The (110) surface of HfNi3 in Pm-3m (no spin) was studied in DFT (r2SCAN), where its surface energy equals 2.54 J/m2. a (011)-oriented thenardite-type silver sulfate surface was studied in DFT (r2SCAN), where its surface energy equals 0.37 J/m2. Within DFT (r2SCAN), a (01-18)-oriented CuScSb surface in R3m, rhombohedral is found to have a surface energy of 1.17 J/m2. Within DFT (r2SCAN), a (112)-oriented InLa3O6 surface in P2_1/c, monoclinic is found to have a surface energy of 0.90 J/m2.